Within PBEsol on HSE06 geometries, Ca on Al's site next to Hf on Al's site in wurtzite AlN (P63mc) (charge -1, spin 1/2, about C1 symmetry, nucleus: Al with 4 N at 1.84 to 1.93 Å, 3.07 Å from the atom with the most spin) (remark: the isotropic part lacks core polarization) is found to have an isotropic ²⁷Al HFCC of 5.19 MHz and a ²⁷Al anisotropic hyperfine constant b (A∥ = a + 2b) of 5.71 MHz.
Iridium in an interstitial position (Ir_{i}) in alpha-Al2O3 (R-3c) (charge -2, spin 1/2, about C1 symmetry, nucleus: Al with 4 O at 1.78 to 1.92 Å and 1 Ir at 2.21 Å, 2.21 Å from the atom with the most spin) was studied in DD-PBE0 on HSE06 geometries (remark: a lower, rearranged state exists; the isotropic part lacks core polarization), where its isotropic ²⁷Al HFCC equals -17.3 MHz and its ²⁷Al anisotropic hyperfine constant b (A∥ = a + 2b) equals 0.71 MHz.